Computed values

## Cu (Fm-3m), interstitial-substitutional B-Cl pair (Cl on the Cu site), 108-atom host supercell, defects separated by 1.95 Å, no host atom adjacent to both, 5 copper atoms next to the boron
r²SCAN results
distance of the chlorine atom from its nominal lattice position: 0.68 angstrom